Calculated properties

Task: estimate the DFT-r2SCAN result for EuHf(SO4)3 in R3c.
Answer: mean Bader basin volume (Eu) 19.9 Å³, mean Bader basin volume (Hf) 10.2 Å³, mean Bader basin volume (S) 3.5 Å³ and mean Bader basin volume (O) 16.9 Å³

Task: estimate the DFT-r2SCAN result for ZrPd6Al in P4/mmm.
Answer: elastic constant (C11) 247 GPa, elastic constant (C12) 156 GPa, elastic constant (C13) 150 GPa, elastic constant (C33) 245 GPa, elastic constant (C44) 102 GPa and elastic constant (C66) 93.1 GPa

Q: What does r2SCAN + SOC give for RbYSe4 in P4/nbm?
A: The valence spin splitting is 0.00 meV, the valence spin splitting coefficient α is 0.00 eV Å, the conduction spin splitting is 0.00 meV and the conduction spin splitting coefficient α is 0.00 eV Å.

Task: estimate the DFT-r2SCAN result for LaIr3Ga2 in P6/mmm.
Answer: states at Fermi level with spin-orbit coupling 0.55 per eV per atom

Q: What does r2SCAN+U give for NiMnAsO6 in P-31c?
A: The states at the Fermi level per eV per atom of its element (Ni 3d) is 0.31, the states at the Fermi level per eV per atom of its element (Mn 3d) is 0.16, the states at the Fermi level per eV per atom of its element (As 4s) is 0.001, the states at the Fermi level per eV per atom of its element (As 4p) is 0.005 and the states at the Fermi level per eV per atom of its element (O 2p) is 0.48.

Q: What does r2SCAN+rVV10 give for PbAuF4 in P-1?
A: The hole mass (at 14° from [101]) is 1.1 m_e, the hole mass (at 8° from the normal to the ac plane) is 3.0 m_e and the hole mass (at 15° from [10−1]) is 5.5 m_e.

Q: What does r2SCAN+U give for Sr3Cr2ZrO9 in C2?
A: The electron density of states mass is 17 m_e, the effective density of conduction states at 300 K is 1.8e+21 per cm³, the distance to the next conduction band of its spin is 0.01 eV, the hole mass is 4.5 m_e, the hole density of states mass is 8.9 m_e and the effective density of valence states at 300 K is 6.6e+20 per cm³.

Q: What does r2SCAN+rVV10 give for NaMnUSe4 in Imma?
A: The band centre from the Fermi level (filled shells, Se 4p) is -2.58 eV.

Task: estimate the DFT-r2SCAN result for Co4PtAl5 in P4/mmm.
Answer: elastic constant (C11) 289 GPa, elastic constant (C12) 128 GPa, elastic constant (C13) 137 GPa, elastic constant (C33) 278 GPa, elastic constant (C44) 139 GPa and elastic constant (C66) 138 GPa

Task: estimate the DFT-r2SCAN result for CaCo2AsP in I4mm.
Answer: field gradient Vzz (P) 6.40 ×10²¹ V/m² and field gradient's asymmetry (P) 0.00

Q: What does DFT-r2SCAN give for Rh2TaIn in I4/mmm?
A: The plasma frequency is 2.82 eV, the rms Fermi velocity is 3.28 ×10⁵ m/s, the resistivity times mean free path is 25.4 ×10⁻¹⁶ Ω m², the lowest plasma frequency is 2.08 eV, the highest plasma frequency is 3.91 eV and the resistivity times mean free path along best axis is 15.9 ×10⁻¹⁶ Ω m².

Q: What does DFT-r2SCAN give for Ba2PdPtCu6 in R-3m?
A: The resistivity times mean free path along worst axis is 347 ×10⁻¹⁶ Ω m².